Simulation summary

Sc<sub>2</sub>LuAlO<sub>6</sub> (R-3)
functional: PET-OMat-S (machine-learned potential)
bulk modulus: 149 GPa

Y<sub>2</sub>AuCuGe<sub>2</sub> (P3m1)
functional: PET-OMAD-S (machine-learned potential)
bulk modulus: 97 GPa

Rh<sub>2</sub>ZnMg (P4/mmm)
functional: GGA-PBEsol
bulk modulus: 154 GPa

TiPtPd<sub>2</sub> (P4/mmm)
functional: r²SCAN
bulk modulus: 219 GPa

TiIrPt<sub>2</sub> (P4/mmm)
functional: PET-OMat-S (machine-learned potential)
bulk modulus: 252 GPa

MgZrRhCu (F-43m)
functional: LDA
bulk modulus: 144 GPa

LiBiH<sub>6</sub> (P312)
functional: PET-MAD-S 1.6 (machine-learned potential)
bulk modulus: 20 GPa

TiAl<sub>2</sub>Si (Cmcm)
functional: GGA-PBEsol
bulk modulus: 118 GPa